Simulation summary

Calculations on chalcopyrite zinc silicon arsenide (I-42d, no. 122) with AMSET without the carriers' screening of phonons (r2SCAN's bands fitted to HSE06's, with spin-orbit coupling) yield a peak n-type thermoelectric power factor S²σ at 600 K from AMSET of 77.1 μW/(cm K²), a thermoelectric power from AMSET for 10¹⁹ electrons/cm³ at 600 K of -386 μV/K, a maximum figure of merit zT under electron doping at 600 K using an assumed lattice thermal conductivity of 1.61, an electron drift mobility along the second-best axis at T = 600 K from AMSET of 201 cm²/Vs, an electron POP scattering rate at 600 K (undoped crystal) of 23.0 per ps and a POP share of the total electron scattering rate at 600 K (pure crystal) of 90 %.